Computed values

According to r²SCAN, the hexagonal HfB₂ (101̄0) surface (terminated by half a layer of Hf over B) has a vacuum work function of 3.40 eV. Experiment gives HfB2 (P6/mmm) a work function of 3.85 eV.
At the r²SCAN level, ordered Ta₀.₂Nb₀.₈ [I4/m, no. 87] shows a formation energy of 0.00 eV per atom.
According to r²SCAN, the LaNi₂Si (0001) surface [R3̄m, no. 166] (terminated by half a layer of La over Ni) has an outward relaxation of surface La atoms relative to the slab center of -0.41 Å.
According to r²SCAN, Ruddlesden-Popper K₃Cu₂F₇ has a shortest Cu–F distance of 1.93 Å and a shortest K–F distance of 2.62 Å.
At the r²SCAN level, the cubic HfO₂ (211) surface [Fm3̄m, no. 225] (terminated by O (out of HfO₂) over HfO (out of HfO₂) and HfO₂) shows an outward relaxation of surface O atoms relative to the slab center of -0.07 Å.
At the HSE06 level, the Tutton salt Cs₂Cr(SO₄)₂·6H₂O (102̄) surface (terminated by H over O, half a layer of H, half a layer of H, H and O, from the bulk band edges) shows an E_vac − E_CBM of 0.50 eV.
At the r2SCAN+rVV10 level, the point defect Va_{S}⁰ in TlEuS₂ [R3̄m, no. 166] (S-rich regime) shows a ΔEf of 1.09 eV.
At the r²SCAN level, the point defect Va_{Cu}⁰ in triclinic CuWO₄ (Cu-rich regime) shows a formation energy of the unrelaxed defect of 4.71 eV and a ΔM_net of 2.9 μ_B.